## near-interfacial Si-site C in the SiO$_2$/4H-SiC(1$\bar{1}$00) system, 4H-SiC, 1.3 Å in from interface 2, bonding 3 C + 1 O
HISS results
remark: one site in one model; the same calculation in HSE06 missed its lab check
transition level above valence band of 4H-SiC (+1/0): 0.07 eV